Calculated properties

Calculations on the (001) surface plane of Ni₂Cu₃ (space group C2/m) (film 11.8 angstroms in thickness) with EAM (force field) yield a specific surface energy of 2.86 J/m^2.
With DFT (LDA), we obtain for the (110) surface plane of fcc copper (film 5.0 angstroms in thickness) a specific surface energy of 2.09 J/m^2. Experiment gives Cu (Fm-3m) a mean surface energy of 1.72 J/m² (polycrystal).
With DFT-PBEsol, we obtain for the (110) surface plane of molybdenum (space group Im-3m) (film 15.7 angstroms in thickness) (remark: doubtful: it includes the strain energy of another functional's geometry) a specific surface energy of 3.17 J/m^2. As measured, Mo (Im-3m) has a mean surface energy of 1.96 J/m² (at melting point).
With DFT-PBEsol, we obtain for the (11-20) surface plane of RuPt (space group P-6m2) (film 9.6 angstroms in thickness) a specific surface energy of 2.75 J/m^2.
With DFT-PBEsol, we obtain for the (110) surface plane of HfTiN₂ (space group P4/mmm) (film 6.6 angstroms in thickness) a specific surface energy of 1.59 J/m^2.
With DFT-PBE, we obtain for the (110) surface plane of HfTiSi₄ (space group F222) (film 4.3 angstroms in thickness) a specific surface energy of 1.83 J/m^2.
Calculations on the (010) surface plane of HfWO₄ (space group Cmmm) (film 14.0 angstroms in thickness) with DFT-PBE yield a specific surface energy of 0.80 J/m^2.
With PET-OMat-S (machine-learned potential), we obtain for the (111) surface plane of MgZr₃ (space group Pm-3m) (film 10.2 angstroms in thickness) a specific surface energy of 1.35 J/m^2.
With DFT-PBEsol, we obtain for the (010) surface plane of In₂AlP₂Sb (space group Imm2) (film 8.5 angstroms in thickness) a specific surface energy of 0.65 J/m^2.
With LAK, we obtain for the (010) surface plane of SnGeO₄ (space group Cmmm) (film 6.6 angstroms in thickness) (remark: doubtful: it includes the strain energy of another functional's geometry) a specific surface energy of 1.18 J/m^2.
With DFT-PBE, we obtain for the (110) surface of TlAs (space group F-43m) (6.7 Å film) a specific surface energy of 0.33 J/m^2.
Calculations on the (100) surface plane of BaPtSi₃ (space group I4mm) (film 8.8 angstroms in thickness) with MACE-MPA-0 (machine-learned potential) yield a specific surface energy of 0.79 J/m^2.
With DFT-PBEsol, we obtain for the (010) surface plane of MnP-type nickel monogermanide (film 3.5 angstroms in thickness) a specific surface energy of 1.49 J/m^2.
With MACE-MPA-0 (machine-learned potential), we obtain for the (11-20) surface of Na3Li3Sb2 (space group P3m1) (12.7 Å film) a specific surface energy of 0.33 J/m^2.
Calculations on the (0001) surface of C40 VSi2 (space group P6422) (6.4 Å film) with DFT-r2SCAN (remark: doubtful: it includes the strain energy of another functional's geometry) yield a specific surface energy of 2.10 J/m^2.
Calculations on the (010) surface of Ge2STe (space group Cm) (6.0 Å film) with DFT (LDA) (remark: doubtful: it includes the strain energy of another functional's geometry) yield a specific surface energy of 0.57 J/m^2.
Calculations on the (001) surface plane of Na₄ZnCdS₄ (space group I222) (film 5.4 angstroms in thickness) with DFT-PBEsol yield a specific surface energy of 0.31 J/m^2.
With DFT (LDA), we obtain for the (11-20) surface plane of niccolite (nickel monoarsenide) (film 7.2 angstroms in thickness) (remark: doubtful: it includes the strain energy of another functional's geometry) a specific surface energy of 1.27 J/m^2.
Calculations on the (100) surface plane of MnFe₅ (space group C2/m) (film 3.4 angstroms in thickness) with MEAM (force field) yield a specific surface energy of 2.29 J/m^2.
With DFT-r2SCAN, we obtain for the (110) surface plane of chalcopyrite magnesium germanium diphosphide (film 4.1 angstroms in thickness) a specific surface energy of 0.70 J/m^2.
Calculations on the (11-20) surface plane of HfZrN₂ (space group P-6m2) (film 6.3 angstroms in thickness) with PET-OMAD-S (machine-learned potential) yield a specific surface energy of 2.48 J/m^2.
With SCAN, we obtain for the (110) surface plane of inverse Heusler Mn₂CoAl (film 6.0 angstroms in thickness) (remark: doubtful: it includes the strain energy of another functional's geometry) a specific surface energy of 1.94 J/m^2.
Calculations on the (11-20) surface plane of wurtzite beryllium telluride (space group P6₃mc) (film 12.0 angstroms in thickness) with DFT-PBEsol (remark: doubtful: it includes the strain energy of another functional's geometry) yield a specific surface energy of 0.47 J/m^2.
With LAK, we obtain for the (11-20) surface plane of Sn₂SeTe (space group R-3m) (film 4.3 angstroms in thickness) (remark: doubtful: it includes the strain energy of another functional's geometry) a specific surface energy of 0.06 J/m^2.